At the r2SCAN meta-GGA level, 4H-zinc(II) selenide shows a largest shear thickness coupling k2 of 0.0 %, a largest clamped film e31f of 0.04 C/m² and a largest harvesting figure of 0.02 GPa.

At the r2SCAN meta-GGA level, Zn₂InPN₄ in Pmn2₁ shows a rms displacement along one axis (N, 0 K) of 4.9 pm, a rms displacement along one axis (N, 300 K) of 6.5 pm, a rms displacement along one axis (P, 0 K) of 3.7 pm, a rms displacement along one axis (P, 300 K) of 5.2 pm, a rms displacement along one axis (Zn, 0 K) of 4.0 pm and a rms displacement along one axis (Zn, 300 K) of 7.0 pm.